First-principles data

Task: estimate the TM result for the (100) surface of Nb1 Ti2 Zn1 [I4/mmm] (t_film = 5.9 Å).
Answer: E_vac − EF 4.0 eV

Task: estimate the HSE06 result for the (100) surface of Ga3 Ni1 Sr1 [I4mm] (t_film = 10.7 Å).
Answer: E_vac − EF 3.7 eV

Q: What does r2SCAN give for the (10-10) surface of Au3 Pd1 [P6_3/mmc] (t_film = 9.8 Å)?
A: The E_vac − EF is 5.3 eV.

Task: estimate the r²SCAN+rVV10 result for the (110) surface of Co1 Ga1 Mo1 [F-43m] (t_film = 11.8 Å).
Answer: E_vac − EF 4.6 eV

Task: estimate the N12 result for the (11-20) surface of V4C3 [R-3m] (5.8 Å film).
Answer: E_vac − EF 3.6 eV

Task: estimate the HSE06 result for the (101) surface of La3 Sr1 Zn2 [P4/mmm] (t_film = 7.2 Å).
Answer: E_vac − EF 2.9 eV

Q: What does LDA give for a nanosheet of Si1 Te1 V1 [P4/nmm] (number of layers: 2)?
A: The E_vac − EF is 4.7 eV.

Q: What does rev-vdW-DF2 give for a nanosheet of Bi3 Te4 [R-3m] (1 layer thick)?
A: The E_vac − EF is 4.5 eV.

Q: What does r2SCAN give for the (10-10) surface of Fe2 Yb1 [P6_3/mmc] (t_film = 4.3 Å)?
A: The E_vac − EF is 2.8 eV.

Task: estimate the TM result for a nanosheet of S2 Se2 Ta1 W1 [Cm] (number of layers: 3) (remark: doubtful).
Answer: E_vac − EF 5.8 eV

Q: What does HSE06 give for the (100) surface of Ru2 Si2 Yb1 [I4/mmm] (t_film = 8.3 Å)?
A: The E_vac − EF is 4.3 eV.

Q: What does r²SCAN+rVV10 give for the (11-20) surface of S1 Te1 Y2 [R3m] (t_film = 7.9 Å)?
A: The E_vac − EF is 3.3 eV.